Calculated properties

compound; symmetry; system; theory; remark; E_form [eV]
tetragonal TaVW4Mo2 intermetallic; P-4m2; neutral antisite W on the Mo sublattice, 32-atom simulation cell, with respect to the elemental phases; HSE; doubtful: it includes the strain energy of another functional's geometry; 0.07
trigonal BaOsTeO6; P312; neutral Li in an interstitial position, 27-atom simulation cell, with respect to the elemental phases; GGA-PBEsol; -; -1.92
tetragonal LaV2Si2C; P4/mmm; neutral Si interstitial, 24-atom simulation cell, with respect to the elemental phases; optB86b-vdW; doubtful: it includes the strain energy of another functional's geometry; 4.56
tetragonal Co5Pd3 intermetallic; I4/mmm; neutral antisite Co on the Pd sublattice (next to 10 Co and 2 Pd), in the palladium-rich limit, using a cell of 32 atoms; GAM; doubtful: it includes the strain energy of another functional's geometry; -0.61
Mo4Co3; Cmmm; neutral C interstitial, 28-atom cell, Co-rich; r²SCAN; -; 0.93
TaNbP2; Pc; neutral Nb vacancy (site 2 of 2), 32-atom cell, from the pure elements; LDA; doubtful: it includes the strain energy of another functional's geometry; 4.91
monoclinic tin molybdenum selenide SnMoSe4; Cm; neutral Mo vacancy, 36-atom simulation cell, with respect to the elemental phases; HSE; doubtful: it includes the strain energy of another functional's geometry; 1.59
tetragonal FeCo2Pt intermetallic; P4/mmm; neutral antisite Co on the Fe sublattice, 32-atom simulation cell, with respect to the elemental phases; r²SCAN; -; 0.26
tetragonal CaZnSi2N4; I-4; neutral Si vacancy (site 1 of 2), 40-atom simulation cell, with respect to the elemental phases; LDA; doubtful: it includes the strain energy of another functional's geometry; 9.49
Cr3Co; Pm-3n; neutral Cr vacancy, 32-atom cell, Cr-rich; GGA-PBEsol; -; 2.57
monoclinic SnPtS2Te2; Pm; neutral S interstitial, 24-atom simulation cell, with respect to the elemental phases; r²SCAN+D3(BJ); -; 0.91
trigonal HfZr3STe7; P3m1; neutral antisite Zr on the Te sublattice (site 4 of 7), 48-atom simulation cell, with respect to the elemental phases; optPBE-vdW; doubtful: it includes the strain energy of another functional's geometry; 2.99
LaYSc2O6; Pmn21; neutral O vacancy (site 4 of 4), 40-atom cell, from the pure elements; vdW-DF; doubtful: it includes the strain energy of another functional's geometry; 6.95
hexagonal Ba3As2P; P-62m; neutral Ba vacancy (site 1 of 2), 36-atom simulation cell, with respect to the elemental phases; r²SCAN; -; 4.13
orthorhombic Mg2Cu intermetallic; Fddd; neutral Mg vacancy (site 1 of 2), in the copper-rich limit, using a cell of 36 atoms; mBEEF; doubtful: it includes the strain energy of another functional's geometry; 1.18
trigonal scandium indium nitride ScIn2N3; P3m1; neutral In vacancy (site 2 of 2), 24-atom simulation cell, with respect to the elemental phases; HSE; -; 6.20